Computed values

Compound	Symmetry	Case	Method	Remark	Result
monoclinic hafnium dioxide	-	Sn dopant on a Hf site adjacent to a C dopant on an O site	HSE06 hybrid DFT	some electrons of C_O–Sn_Hf(-4) may be the host's own	magnetic moment (q = -4) 0 Bohr magnetons
silicon	-	H interstitial adjacent to a C substitutional	HSE06 hybrid DFT	-	magnetic moment (q = +1) 0 Bohr magnetons; magnetic moment (q = 0) 1 Bohr magnetons; magnetic moment (q = -1) 0 Bohr magnetons
zinc blende SiGe	-	Sn dopant on a Ge site adjacent to a B dopant on a Ge site, ordered mixed crystal	HSE06 hybrid DFT	B_Ge–Sn_Ge(-1) can rearrange into a lower defect	magnetic moment (q = -1) 0 Bohr magnetons
HZO	Pc, No. 7	Zr monovacancy adjacent to an O monovacancy, ordered mixed crystal	HSE06 hybrid DFT	-	magnetic moment (q = -2) 0 Bohr magnetons; magnetic moment (q = -3) 1 Bohr magnetons; magnetic moment (q = -4) 0 Bohr magnetons